Within r2SCAN+SOC, Hf4C3N in Cmmm is found to have a volume of 12.2 Å³ per atom.

Within PBEsol, monoclinic HfLi2RbCsSe4 in No. 3 is found to have a volume of 29.9 Å³ per atom.

tetragonal CuTaHf in No. 129 was studied in MS-PBEl, where its volume equals 16.9 Å³ per atom.

Within r2SCAN+rVV10, HfCoGa5 in P4/mmm is found to have a volume of 15.5 Å³ per atom.

monoclinic Y2Br4ICl in No. 8 was studied in HSE06+D3, where its volume equals 37.2 Å³ per atom.

Within PBEsol+D3(BJ), tetragonal Lu2Ba2O5 in No. 123 (at 12 gigapascals) is found to have a volume of 15.1 Å³ per atom.

Within HSE06, tetragonal Ag5Hf in No. 123 (ε_biax = +1% in the (001) plane) is found to have a volume of 18.5 Å³ per atom.

Within r²SCAN, monoclinic Mg2Ge3O8 in No. 12 is found to have a volume of 10.3 Å³ per atom.

tetragonal Mo3V3N4 in No. 99 was studied in PBEsol, where its volume equals 10.2 Å³ per atom.

Within LDA, trigonal In3AlO4F4 in No. 156 is found to have a volume of 13.9 Å³ per atom.

Within r²SCAN, rhombohedral LuRb3Br6 in No. 148 is found to have a volume of 40.3 Å³ per atom.

Within PBEsol, tetragonal Cd2MgS2Se in No. 119 is found to have a volume of 25.1 Å³ per atom.

Within rev-vdW-DF2, triclinic AlGaIn2Sb2As2 in No. 1 is found to have a volume of 29.6 Å³ per atom.

monoclinic Sc3YO8 in No. 8 was studied in PBEsol, where its volume equals 11.0 Å³ per atom.

Within PBEsol, In4AlGaP2As4 in Cm is found to have a volume of 25.4 Å³ per atom.

Within r2SCAN+SOC, tetragonal CuCdOS in No. 129 (ε_biax = -0.75% in the (100) plane) is found to have a volume of 16.1 Å³ per atom.